Task: estimate the LDA result for MnGeSe4 (C2/m, monoclinic) (↑↓↑↓ spin stacking of (001) planes).
Answer: density of states within about 0.4 eV of the Fermi level 0.441 states/eV per atom and largest spin moment on one atom 3.199 μB

Task: estimate the HSE result for Co2VSi2 (I4/mmm, tetragonal) (using the Co2ZrSi2 cell parameters).
Answer: transverse speed of sound in a polycrystal 3.304 km/s and elastic Debye temperature 465.8 K